Simulation summary

Within r2SCAN+rVV10, hexagonal CdBr2 (0001) [4H polytype] on cubic GaAs (111)B is found to have a work of separation of 0.219 J/m², a shortest distance across of 2.72 Å and an interface dipole of -0.719 eV. hexagonal MoN (11-20) on hexagonal Ru (10-11) was studied in r2SCAN+rVV10, where its work of separation equals 5.01 J/m², its shortest distance across equals 2.04 Å and its contact potential equals -0.955 eV.